{"compound": "B2N2SiZr4", "space_group": "P-6m2", "method": "r2SCAN meta-GGA", "shear modulus [GPa]": 135, "Young's modulus [GPa]": 333}
{"compound": "HfNiH3", "space_group": "Pnma", "method": "r2SCAN meta-GGA", "shear modulus [GPa]": 70, "Young's modulus [GPa]": 183}
{"compound": "ordered Ge0.25Si0.75C", "space_group": "I-42m", "method": "r2SCAN+rVV10", "shear modulus [GPa]": 192, "Young's modulus [GPa]": 446}
{"compound": "Ag2Au21Ba4Cs2", "space_group": "C2/m", "method": "r2SCAN+rVV10", "shear modulus [GPa]": 14, "Young's modulus [GPa]": 38}
{"compound": "B2Cr2Cu", "space_group": "I-4m2", "method": "r2SCAN meta-GGA", "shear modulus [GPa]": 164, "Young's modulus [GPa]": 391}
{"compound": "Cu2NiGe", "space_group": "P-3m1", "method": "r2SCAN meta-GGA", "shear modulus [GPa]": 61, "Young's modulus [GPa]": 162}
{"compound": "Ca2OTe", "space_group": "P4/nmm", "method": "r2SCAN meta-GGA", "shear modulus [GPa]": 20, "Young's modulus [GPa]": 54}
{"compound": "C3Ta4", "space_group": "R3m", "method": "r2SCAN meta-GGA", "shear modulus [GPa]": 174, "Young's modulus [GPa]": 436}